Simulation summary

Crystal  Space group  System  Theory  Remark  Result
monoclinic BaCaIr<sub>2</sub>O<sub>8</sub>  C2, no. 5  -  PBEsol  -  magnetization M 0.2 μ_B/atom
MgMn<sub>2</sub>O<sub>8</sub>  -  Re<sub>Mn</sub> in a sheet, on 1 of 6 sublattice sites  HSE06  doubtful  ionisation energy 9.5 eV
tetragonal Pt<sub>4</sub>AuCu  P4/mmm, no. 123  (110) slab, 3.9 Å thick film  PBEsol  -  E<sub>surf</sub> 2.1 J m-2
AlB5N6  C2  (100) surface, 7.9 Å film  PBEsol  -  CBM depth below vacuum 4.8 eV